Computed values

HSE gives the Cl-P pair (Cl(C)–P(C)) in 4H-silicon carbide (4H polytype, charge -1, spin 1/2, on the hexagonal site of C and the quasi-cubic site of C, about C1 symmetry, nucleus: Cl with 2 Si at 2.13 to 2.38 Å, part of the defect, 2.38 Å from the atom with the most spin) (remark: probably depends on the cell's size; the isotropic part lacks core polarization; in a test radical the isotropic part was over 25% off the all-electron value) a ³⁵Cl A-tensor eigenvalue with the smallest absolute value of 30.7 MHz, an intermediate-magnitude principal value of the ³⁵Cl hyperfine tensor of 31.7 MHz and a ³⁵Cl A-tensor eigenvalue with the largest absolute value of 39.4 MHz.